Compound; System; Theory; Remark; d33 [pm/V]; d31 [pm/V]; d32 [pm/V]; d15 [pm/V]; d24 [pm/V]; d33,f of a substrate-clamped film along the c axis [pm/V]
polar orthorhombic (Pca21) Hf₀.₅Zr₀.₅O₂ with K on 6.25% of the cation sites and compensating vacancies on 4.69% of the O sites; σ = 0, Hf₁₅Zr₁₅K₂O₆₁ SQS (one configuration), monodomain, direction 1 = longest axis, direction 3 = +P defined from the fluorite structure; HSE06 hybrid DFT; "not checked against measurements; a more distorted form of the stress-free polar phase is lower"; -0.8; -2.9; -3.6; -3.7; 4.8; -2.79
cation-codoped polar orthorhombic HfO₂ containing Sr (6.25% of cation sites) and Ta (12.5% of cation sites); σ = 0, Hf₂₆Ta₄Sr₂O₆₄ SQS (one configuration), monodomain, direction 1 = longest axis, direction 3 = +P defined from the fluorite structure; r2SCAN meta-GGA; not checked against measurements; -0.6; -7.5; -2.0; -4.1; 9.1; -3.08